First-principles data

compound & system & theory & remark & oxygen-17 quadrupolar coupling C_Q [MHz] & quadrupolar asymmetry parameter η$_Q$ \\
\hline
low-density amorphous InGaZnO$_4$ (4.75 g/cm³) & O atom (neighbours Ga at 1.84 Å (which has 4 O), Ga at 1.90 Å (4 O), In at 2.11 Å (4 O); 2.3 Å from the defect) at an O vacancy (charge +2; the missing O was bonded to 1 In and 2 Ga; nearest metals In at 2.5 Å, Ga at 2.6 Å, Ga at 2.8 Å, Zn at 3.3 Å and Zn at 3.3 Å) & LAK on r2SCAN geometries & such values missed their lab check; a learned potential made the glass & 5.85 & 0.17 \\